* SnCu₂MgSe₄ (space group I4̄), shear strain of +1.5% between the [110] and [001] directions: r²SCAN mean distance to the nearest neighbour 2.457 Å, shortest distance from Cu to its first shell of neighbours 2.413 Å, longest distance from Cu to its first shell of neighbours 2.434 Å